{"formula": "BaMgP2O7 (barium magnesium pyrophosphate)", "sg": "P21/c, monoclinic", "case": "at 300 K", "xc": "r²SCAN", "lattice thermal conductivity along the b axis [W m-1 K-1]": 1.9, "κph ∥ c [W m-1 K-1]": 1.1}
{"formula": "Mg8Pt2Au", "sg": "Immm, orthorhombic", "xc": "r²SCAN", "Vzz(Au) [×10²¹ V/m²]": 13.8, "asymmetry parameter η of the Au EFG tensor": 0.99, "absolute value of the nuclear quadrupole coupling constant of gold [MHz]": 182, "highest nuclear quadrupole resonance frequency of gold [MHz]": 105}
{"formula": "Al2Se3 (aluminium selenide)", "sg": "Imm2, orthorhombic", "xc": "r2SCAN+rVV10", "single-axis rms displacement u_rms (Al, 298 K) [Å]": 0.105, "single-axis rms displacement u_rms (Se, 298 K) [Å]": 0.107}
{"formula": "glassy O60Sn20Zn20", "case": "cobalt in an interstitial position (Co_i)", "xc": "HSE06", "remark": "this method failed its lab check; a learned potential made the glass; only 3 of 6 sites gave a value; often metastable", "site-to-site standard deviation of the ε(+2/+1) transition level relative to the valence band maximum [eV]": 0.23}
{"formula": "SmHoCl3", "sg": "C2/m, monoclinic", "xc": "r2SCAN+rVV10 shifted to the HSE06 gap", "α_direct at λ = 589 nm [per μm]": 27}
{"formula": "BaNi2Rh", "sg": "R3m, rhombohedral", "xc": "r2SCAN with spin–orbit coupling", "magnetocrystalline anisotropy energy per unit volume [MJ/m³]": -0.83, "magnetocrystalline anisotropy energy [meV per magnetic atom]": -0.15}
{"formula": "YMnGe", "sg": "P4/nmm", "xc": "r2SCAN with spin–orbit coupling", "Mn orbital moment for magnetization along the c axis [μB]": 0.011, "orbital moment of Mn for a-axis magnetisation [μB]": 0.012}
{"formula": "BiITe/In2Se3-oct van der Waals heterostructure", "xc": "r2SCAN+rVV10 with HSE06 band edges", "CBM of BiITe relative to In2Se3-oct [eV]": 0.528}